Simulation summary

LC-ωPBE+SOC predicts that Pb2CdS2Se (space group Cm) (+3% biaxial strain in the (001) plane) has a calculated E_g^dir of 4.890 eV.
r²SCAN gives monoclinic Sc4GeO8 (space group C2/m) a calculated E_g^dir of 4.193 eV.
HSE predicts that rhombohedral Hg2Cd3S5 (space group R3m) (uniaxial [0001] strain of -2%) has a calculated E_g^dir of 1.141 eV, an E(ε) − E(0) of 2.262 meV/atom and a uniaxial tensile stress (negative in compression) of -1.390 GPa.
HSE predicts that RbNbCl6 (space group R-3) (at 8 GPa) has a calculated E_g^dir of 3.222 eV.
HSE predicts that monoclinic BiBa2SbO6 (space group C2/m) (uniaxial [100] strain of +3%) has a calculated E_g^dir of 3.873 eV.
HSEsol gives monoclinic Ga5In2P4As3 (space group Cm) a calculated E_g^dir of 1.583 eV and a hole effective mass (harmonic mean over directions) of 0.205 m_e.
r²SCAN predicts that B5P3Sb2 (space group R3m) (+1% biaxial strain in the (0001) plane) has a calculated E_g^dir of 1.175 eV.
DFT-LDA gives monoclinic ScLiSTe (space group Cc) a calculated E_g^dir of 1.934 eV.
HSE predicts that Ba2ReH7 (space group Cm) has a calculated E_g^dir of 2.668 eV.
HSE12 gives monoclinic strontium disulfide (space group C2/c) (in the SrSe2 lattice) a calculated E_g^dir of 3.046 eV.
optB88-vdW gives CsCdTlCl6 (space group P312) a calculated E_g^dir of 2.411 eV.
HSEsol predicts that GaAlBP3 (space group Imm2) (on the lattice of GaAlBAs3) has a calculated E_g^dir of 1.735 eV.